Calculated properties

* LaPTe (010) (space group Pnma), 6.0 Å thick layer: HSEsol work function Φ 4.28 eV
* VO2 (space group I4/m), (100) surface, 10.0 Å film: LDA work function Φ 5.72 eV [experiment: VO2 (P21/c): work function 4.81 eV]
* TaRuRhGe, (100) slab, about 8 Å thick, with cobalt in place of the outermost rhodium: HSE work function Φ 4.58 eV
* In5AsSb4 (11-20) (space group R-3m), 4.2 Å thick layer: rev-vdW-DF2 work function Φ 4.55 eV
* Ir2Si (001) (space group Pnma), 7.6 Å thick layer: r2SCAN+SOC work function Φ 5.04 eV
* LaNiGe2 (space group Cmcm), (001) surface, 4.2 Å film: r2SCAN+rVV10 work function Φ 3.81 eV
* Mg3RhAg2 (110) (space group P4/mmm), 11.2 Å thick layer: rVV10 work function Φ 4.21 eV
* BaPtAl2 (11-20) (space group R3m), 8.7 Å thick layer: r²SCAN work function Φ 3.04 eV
* Rh2In2Sn, (10-10) film, about 8 Å thick (on the ordered crystal's own axes), with Ga for the outermost In: HSEsol+SOC work function Φ 4.63 eV
* MnIr3 (111) (space group Pm-3m), 6.5 Å thick layer: BEEF-vdW work function Φ 5.32 eV
* ZnP2 (010) (space group Pna2_1), 7.6 Å thick layer: LDA work function Φ 5.23 eV
* Ti3In (111) (space group Pm-3m), 11.9 Å thick layer: vdW-DF3-opt2 work function Φ 4.51 eV
* Y2ZnIn, (110) slab, ≈8-Å-thick layer: vdW-DF3-opt2 work function Φ 3.91 eV
* ScZr2P (010) (space group Cmcm), 10.4 Å thick layer: HSE work function Φ 3.83 eV
* CrMn2Si (space group Fm-3m), (110) surface, 3.9 Å film: LDA (remark: doubtful) work function Φ 4.83 eV
* Cr3Fe (0001) (space group R-3m), 6.4 Å thick layer: GGA-PBEsol work function Φ 4.36 eV